SrCoHgGa2 (No. 123); DFT-PBEsol; reflectance R at λ = 589 nm 56.31 %; extinction coefficient k at 589 nm 3.404; refractive index n (λ = 193 nm) 0.936; extinction coefficient k at 193 nm 1.877
Ti2PdNiSi4 (No. 6); DFT-r2SCAN; reflectance R at λ = 589 nm 52.19 %; refractive index n (λ = 589 nm) 3.552; extinction coefficient k at 589 nm 2.999; refractive index n (λ = 193 nm) 1.656; extinction coefficient k at 193 nm 2.640